| Compound | System | Functional | Remark | Average segregation energy per solute atom (reference: most stable site in bulk Cu, negative if bound) [eV] |
|---|---|---|---|---|
| O solutes at the asymmetric Σ75 52.2° (3 -4 0)/(2 -11 10) interface in fcc Cu | lowest arrangement found, 8.34 solute atoms per nm² | PBEsol | not checked against measurements; a lower structure may exist | -1.27 |